Computed values

| formula | symmetry | theory | wavelength (dip in reflectance) [nm] | reflectance (dip in reflectance) [%] |
|---|---|---|---|---|
| La3PtAu2 | Immm | r2SCAN | 410 | 22 |
| Ca₃Zn₂Al₉ | Immm | r2SCAN | 720 | 59 |
| CaSnB | P-6m2 | r2SCAN | 580 | 27 |
| B32 LiIn | - | r2SCAN | 720 | 55 |
| ordered ScSb₀.₅P₀.₅ | R-3m | r2SCAN | 660 | 37 |
| MgSn₃ | P6₃/mmc | r2SCAN | 700 | 82 |
| PaFe3B | Pm-3m | r2SCAN | 560 | 51 |
| Tl₄SeS₂ | Cmcm | r2SCAN+rVV10 | 500 | 30 |
| Sc4Cu2In5 | P2/m | r2SCAN | 430 | 46 |
| SmAuAs₂ | Cmce | r2SCAN | 440 | 47 |
| Sc₃Co₂Al | P4/mmm | r2SCAN | 720 | 44 |
| Cu₆MgO₈ | Fm-3m | r2SCAN | 500 | 24 |
| PtGaO₄ | I4₁md | r2SCAN | 620 | 12 |
| La₂NiIr₃Ga₄ | P-4m2 | r2SCAN | 620 | 51 |
| Sc4AuC2Sb | P-6m2 | r2SCAN | 740 | 38 |
| YAg4Al2 | I4/mmm | r2SCAN | 600 | 50 |
| Y₆Ir₅Pd | Immm | r2SCAN | 440 | 33 |
| LaSc | P4/mmm | r2SCAN | 480 | 53 |
| Ba₄GeSeBr₂ | P2/m | r2SCAN+rVV10 | 430 | 16 |
| AgSn₂GeTe₄ | P2/m | r2SCAN+rVV10 | 580 | 60 |
| BiInNbO₆ | P4₂nm | r2SCAN | 460 | 14 |
| SrNi₂In₃ | Cmcm | r2SCAN | 520 | 47 |
| KSrPd₄ | F-43m | r2SCAN | 580 | 50 |
| Ti₂Fe₂Rh₂InGa | P-4m2 | r2SCAN | 590 | 47 |
| K3Po2S | P-62m | r2SCAN+rVV10 | 400 | 10 |
| Sc₂CAs | P6₃/mmc | r2SCAN | 600 | 45 |
| beta-Hf | - | r2SCAN | 480 | 30 |
| MgNi₄Ga₈ | I4/mmm | r2SCAN | 400 | 49 |
| La2HfPt4Si3 | P-4m2 | r2SCAN | 530 | 38 |
| BiCoPdO6 | P-31c | r2SCAN+U | 610 | 21 |
| Ba₂Zn₅Ge₃ | Ibam | r2SCAN | 670 | 48 |
| BaAg₂In₆ | P4/mmm | r2SCAN | 580 | 74 |